Calculated properties

* clean Si(001)-(2×1) under +1.5% biaxial strain, reaction SiH2Cl2(g) → SiHCl2* + H* (dissociative adsorption) at the two atoms of one dimer (bare Si and bare Si), slab model with a 2.44 nm² lateral cell: transition-state theory on r²SCAN+rVV10 (remark: this method missed its lab check on barriers) log₁₀ of the first-order rate constant for reaction from the adsorbed state, in s⁻¹, at 400 °C 10.1, log₁₀ of the first-order rate constant for reaction from the adsorbed state, in s⁻¹, at 600 °C 10.5
* rock-salt lead selenide (Fm-3m), As interstitial defect: DD-RSH-CAM (remark: a lower state may be missing; a further charge may be stable; this method missed its lab check) lowest thermodynamically stable charge state -1 e
* a single Al adatom at an A step (with a square microfacet), with Bi in every second site of its edge, of Al(111): transition-state theory on r²SCAN+rVV10 (remark: this method missed its lab check on barriers; the adatom is metastable, as it's lower once it enters or rearranges the surface; the added element's arrangement is assumed; the prefactor is assumed, and may be tenfold off; only a scale, as the barrier is under 3 kT) step-edge exchange rate per path for adatom descent at 25 °C 2e+12 s⁻¹, step-edge exchange rate per path for adatom descent at 100 °C 2.2e+12 s⁻¹, step-edge exchange rate per path for adatom descent at 250 °C 2.6e+12 s⁻¹, step-edge exchange rate per path for adatom descent at 400 °C 2.8e+12 s⁻¹
* inverse spinel zinc orthostannate (P4_122), Mo interstitial defect: r2SCAN meta-GGA (remark: the spin is unsure; a lower state may be missing; the guest may have taken a host atom's site) no. of unpaired electrons for defect charge +4 2, no. of unpaired electrons for defect charge +3 3, on-site magnetic moment of Mo in the +4 charge state, integrated over the PAW sphere 1.71 μB, on-site magnetic moment of Mo in the +3 charge state, integrated over the PAW sphere 2.53 μB
* wurtzite aluminum nitride, Al-site Ge neighboring Al-site Zn, charge +1, spin 1/2, about C1 symmetry, nucleus: N with 3 Al at 1.85 to 1.89 Å and 1 Zn at 1.95 Å, 3.29 Å from the atom with the most spin: HSE06 hybrid DFT smallest-magnitude principal value of the ¹⁴N hyperfine tensor -1.09 MHz, nitrogen-14 hyperfine interaction tensor eigenvalue with the middle absolute value -1.14 MHz, ¹⁴N HFC tensor principal value of greatest magnitude 9.66 MHz, core-polarization contribution to the ¹⁴N isotropic hyperfine coupling constant -3.50 MHz
* reaction MoCp(CO)2(NO)* → MoCp(CO)2* + NO* on Mo(321) precovered with 10.8 NH per nm², slab area 1.67 × 10⁻¹⁴ cm² per cell: r²SCAN+rVV10//rev-vdW-DF2 (remark: the same calculation in rev-vdW-DF2 missed its lab check on clean surfaces' barriers; the barrier may be far too high, as the path may not begin at the reactant's lowest pose; only an estimate, as no saddle converged; it binds differently on the clean surface; the clean surface's value is doubtful) coverage-induced shift of the transition-state energy from its clean-surface value, both relative to the gas phase 4.85 eV
* diamond-cubic germanium, substitutional B neighboring substitutional S, lowest-energy configuration for each charge state: DD-r²SCAN V_rel (q = +1, E_F = VBM) -13.2 Å^3, relaxation volume ΔV_rel of the +1 charge state, Fermi energy at the conduction band edge -5.5 Å^3, sensitivity of the defect formation energy to biaxial tensile strain in the (001) plane, charge state +1, electron chemical potential at the VBM 79 meV/%, lowest slope of formation energy vs. tensile strain among defect orientations, uniaxial stress along [110], charge +1, Fermi level at the valence band maximum 0 meV/%, max. dE_f/dε over orientations (uniaxial stress ∥ [110], tensile ε > 0, q = +1, E_F = E_VBM) 78 meV/%
* oxygen vacancy with incorporated hydrogen near the interface between amorphous HfO2 and the amorphous SiO2 beneath it, a-HfO2 side of interface 1, d = 2.0 Å: r2SCAN meta-GGA (remark: one site in one model; a metastable level in HSE06; the glass itself may hold the carrier; the same calculation in HSE06 missed its lab check) (+1/0) charge transition level above the VBM of amorphous HfO2 4.34 eV
* reaction RuO(cymene)* → RuO* + cymene* on Ru(10-15), cymene: p-cymene: rev-vdW-DF2 d(Ru–C) at the transition state for the bond being cleaved 3.31 angstrom, imaginary frequency of the transition state (magnitude, rigid slab) 14 cm-1, zero-point energy correction to the forward activation energy 0.03 eV
* Ga in place of one Si atom in the top plane of the Co/Si-terminated CoSi2(110) surface: RPBE on rescaled rev-vdW-DF2 geometries (remark: the same calculation in rev-vdW-DF2 missed its lab check on pure metals) reaction energy of Ga-for-Si substitution by GaH3 gas, with 3/2 H2(g) and solid Si as by-products -1.07 eV, seg. energy (ref. like site at depth 3.8 Å, negative favors this site) -0.54 eV
* amorphous In-Ga-O with In:Ga = 1:5, O atom (bonded to 1 In and 2 Ga at 1.90 to 2.26 Å), undefected host, quenched structure no. 4: r2SCAN meta-GGA (remark: such values missed their lab check; a learned potential made the glass) electric quadrupole coupling constant C_Q of the O-17 nucleus 1.80 MHz, quadrupolar asymmetry 0.63
* gas-phase addition WOF4 + SiH3N(CH3)2 → W(N(CH3)2)(SiH3O)F4: transition-state theory with Eckart tunneling on PW6B95-D3(BJ)//ωB97X-D3(BJ) (remark: not checked against measurements; may be far slower at low pressure) log₁₀ of the rate coefficient in cm³ molecule⁻¹ s⁻¹ at 100 °C in the high-pressure limit -18.9, log₁₀ of the rate coefficient in cm³ molecule⁻¹ s⁻¹ at 200 °C in the high-pressure limit -18.3, log₁₀ of the rate coefficient in cm³ molecule⁻¹ s⁻¹ at 300 °C in the high-pressure limit -17.9, log₁₀ of the rate coefficient in cm³ molecule⁻¹ s⁻¹ at 400 °C in the high-pressure limit -17.6
* In-Ga-Zn oxide (amorphous, 2:1:2 metal atomic ratio), Zn atom (bonded to 4 O at 1.89 to 1.99 Å), undefected host, quenched structure no. 7: r2SCAN meta-GGA (remark: such values missed their lab check; a learned potential made the glass) nuclear quadrupole coupling constant C_Q of ⁶⁷Zn -15.6 MHz, quadrupolar asymmetry 0.71
* monoclinic hafnium oxide (P2_1/c), O-site C neighboring Hf-site Y, charge 0, spin 1/2, on the O site with 3 Hf at a mean 2.08 Å, about C1 symmetry, nucleus: Y with 6 O at 2.16 to 2.35 Å and 1 C at 2.83 Å, part of the defect, 2.83 Å from the atom with the most spin: DD-PBE0 on HSE06 geometries (remark: the isotropic part lacks core polarization) isotropic HFCC of ⁸⁹Y 1.92 MHz, A_dip(⁸⁹Y) (A∥ = A_iso + 2A_dip) -0.20 MHz
* reaction Rh(cod)(Cp)* → Rh(cyclo[CH2CH2CHCHCH2CHCHCH])(Cp)* + H* on Rh(111) precovered with 7.6 CO per nm², 1.57 nm² cell, cod: 1,5-cyclooctadiene: harmonic transition-state theory on rev-vdW-DF2 (remark: this method missed its lab check on clean surfaces' barriers; the barrier may be too high, as the path starts above the reactants' lowest state; any barrier to entering the layer is left out; may be too fast, as any rise to the separated fragments isn't counted) log₁₀ of the reaction probability per gas-surface collision at 300 °C, without blocking by the layer 0.0
* rutile titanium dioxide, Ti monovacancy, spin state with total moment 1 μB for defect charge -1 and 0 μB for defect charge -2, metastable form of the defect at charge -2: r2SCAN meta-GGA (remark: one charge is never the lowest (negative U); depends on the cell's size; the host also self-traps holes; from an extrapolated curve; such barriers missed their lab check, and real ones can be far lower) classical hole-capture energy barrier from the crossing of the configuration-coordinate curves, initial charge -2 0.03 eV, non-radiative hole-capture barrier by Marcus theory, starting from charge state -2 0.03 eV
* amorphous In-Ga-O with In:Ga = 1:1, O atom (of those within 4 Å) whose 1s level changes most at an O vacancy (charge 0): r²SCAN with half a core hole (remark: such values missed their lab check; a learned potential made the glass; some sites may ionize in a larger cell; some sites aren't minima in HSE06; some sites include a lasting rearrangement of the glass) centroid of the O K-edge X-ray absorption spectrum from 528 to 548 eV, broadened by 1 eV, aligned to the experimental peak of ZnO and averaged over the 3 O sites coordinated by 3 In and 1 Ga 538.37 eV, centroid of the O K-edge X-ray absorption spectrum from 528 to 548 eV, broadened by 1 eV, aligned to the experimental peak of ZnO and averaged over the 5 O sites coordinated by 1 In and 2 Ga 539.32 eV, chemical shift of the O K-edge NEXAFS onset from the same atom's defect-free value, mean across 32 sites -0.40 eV, lowest value over 32 sites of the oxygen K-edge X-ray absorption onset shift, referenced to the same atom without the defect -1.08 eV, O K-edge XANES onset shift vs. the same atom without the defect (max of 32 sites) 0.47 eV, 1σ spread in the O K-edge onset shift across 32 sites 0.33 eV
* α-cristobalite SiO2(101) with 4.9 single silanols per nm², band of the O-C stretch of CH3 bonded to O (the 3rd highest in wavenumber of 3 such; one mode per cell) at the reacting site before the step O-Hf(OMe)3* + H2S → O-Hf(OMe)2(SH)* + MeOH (earlier: Hf(OMe)4 monomer binds at O-H and loses OMe as MeOH), 1.6 nm² cell: rev-vdW-DF2 (remark: such values missed their lab check in r2SCAN+rVV10) harmonic frequency 1035 cm-1
* Al monomer at a close-packed step on Ir(100): RPBE (remark: the same calculation in r2SCAN+rVV10 missed its lab check on barriers) activation energy for adatom hopping on the upper terrace 1.035 eV, activation energy for adatom hopping along the foot of the step 0.731 eV, step-descent barrier by hopping, from the upper step edge 1.258 eV, step-edge (Ehrlich–Schwoebel) barrier for interlayer hopping, descent saddle minus terrace saddle 0.280 eV, downhill exchange barrier at the step, from the upper edge 1.467 eV, saddle-point energy for step descent by exchange relative to the terrace-diffusion saddle point 0.489 eV
* t-phase ZrO2 (space group P42/nmc) with 12.5 cation% Ti, in-plane cell vectors of the polar phase's (001) plane scaled by -2% biaxial strain, own orientation of lowest energy, one special quasi-random Zr28Ti4O64 cell: DFT-LDA (remark: the same calculation in r2SCAN+rVV10 missed its lab check) energy difference from the polar Pca2_1 film, E − E_film(Pca2_1) 3.9 meV per formula unit
* bare (111)-oriented silver surface, ordered monolayer of the phosphonic acid C11H25O3P (R-PO(OH)2 → RPO3H* + ½ H2, R = undecyl), Γ = 3.97 molecules nm⁻², 2/cell: optB88-vdW on rev-vdW-DF2 geometries (remark: not checked against measurements; noisy by about 0.05 eV) WF of the uncoated surface 4.81 eV
* Me-amd adsorbed on Si-terminated NiSi2(111) precovered with 15.6 Ni per nm², 1.15 nm² cell, Me-amd: N,N'-dimethylacetamidinate: optB88-vdW//rev-vdW-DF2 (remark: the same calculation in rev-vdW-DF2 missed its lab check on clean surfaces) ΔE_f (vs. CH4(g), NH3(g), H2(g)) 2.86 eV, adsorption energy difference from the bare surface (positive if weaker) -0.03 eV
* monoclinic ZrO2 (P21/c), N on O's site, on the O site with 3 Zr neighbours at a mean 2.09 Å, net spin 1 μB at charge +4 and 0 μB at charge +3, in a metastable form at charge +4: HISS (remark: it has rearranged away from the named sites; one charge is never the lowest (negative U); the spin is unsure; such values missed their lab check) vertical photoluminescence energy for electron capture at charge +4 2.74 eV, vertical photoionisation energy for electron release from charge state +3 5.63 eV
* InGaZnO4 in the amorphous phase, O atom (bonded to 1 Ga and 3 Zn; 2.78 Å from the defect) at an O vacancy with one H 3.4 Å away (charge -1; as H on metal; the missing O was bonded to 3 In and 1 Ga; the metals nearest to the vacant site are Ga at 1.5 Å, Zn at 1.9 Å, Ga at 2.2 Å, Zn at 3.2 Å and Ga at 3.3 Å): LAK on r²SCAN geometries (remark: such values missed their lab check; a learned potential made the glass; metals trap two of the electrons, and in HSE06 such forms are almost never as stable as charge +1) electric quadrupole coupling constant C_Q of the O-17 nucleus -3.17 MHz
* post-reaction complex for the gas-phase silyl transfer Ga(CH3)3 + Si2Cl6 → Ga(SiCl3)(CH3)2 + SiCl3CH3, singlet state: ωB97M-V//ωB97X-D3(BJ) (remark: not checked against measurements) relative enthalpy at 298 K (vs. separated reactants) -93.1 kJ/mol
* GaN(10-10), starting from the clean surface, with 4.1 N per nm² each exchanged for 3 F, periodic surface cell, 0.99 nm² in area: r²SCAN+rVV10 (remark: from a provisional projection) arithmetic mean of the F-Ga ICOHP over added F atoms bonded to 2 Ga -4.37 eV, mean BO(F–Ga) by ICOBI, added F bonded to 2 Ga 0.39
* transformation of Si(OH)3(OSc(OH)2(H2O)) into Si(OH)4 and ScCl(OH)2(H2O) by reaction with HCl under aqueous conditions, undissociated solutes at 1 mol L⁻¹ in pure water, no explicit solvent molecules: DLPNO-CCSD(T)/CBS//B3LYP-D4 plus ωB97M-V/SMD solvation (remark: checked against only a few measurements) ΔG at 25 °C -51.2 kJ/mol
* hexagonal lanthanum oxide (P-3m1), O-site N neighboring La-site Zr, lowest-energy configuration for each charge state: r2SCAN meta-GGA (remark: not checked against measurements) P_min (q = 0), lowest principal value of the elastic dipole tensor P_ij (P > 0 for expansion) -4.8 eV, second-largest principal component of the elastic dipole tensor for charge state 0 (positive if the defect expands the lattice) -4.8 eV, P_1 in the 0 charge state (elastic dipole principal values ordered P_1 ≥ P_2 ≥ P_3, positive for dilatation of the crystal) -1.5 eV
* gaseous ZrH(vinyl)3⁻, doublet, rearranged, anion of: hydridotrivinylzirconium: ωB97X-D3(BJ) stockholder (Hirshfeld) charge on Zr 0.42 e, Hirshfeld ρ_s(Zr) 0.64
* magnesium oxide (MgO) (Fm-3m), Mg-site Sc neighboring a H interstitial defect, charge 0, C3v symmetry, local vibrational mode: the 2nd highest of 2, 2-fold degenerate: RPBE at r²SCAN's lattice harmonic vibrational frequency 1588 cm-1
* hydrogen interstitial (H_i) in a-In-Ga-Sn-O with In:Ga:Sn = 4:1:1, structure 4, 155 atoms per cell: r2SCAN meta-GGA (remark: a learned potential made the glass; the activation energy is too high, to judge by measurements on In-Ga-Zn oxides) long-range E_m from the lowest-energy site in the +1 charge state 1.49 eV
* amorphous In-Ga-Zn oxide (In:Ga:Zn = 3:1:2), In atom (bonded to 5 O; to 6 O without the defect; 2.54 Å from the defect) at an O vacancy holding two H (charge 0; as two H on metals; the missing O was bonded to 4 In; nearest metals In at 2.1 Å, In at 2.2 Å, In at 2.5 Å, In at 2.5 Å and Ga at 3.6 Å): r2SCAN meta-GGA (remark: such values missed their lab check, which had only other elements; a learned potential made the glass) ¹¹⁵In quadrupolar coupling constant C_Q 230 MHz, quadrupolar asymmetry 0.66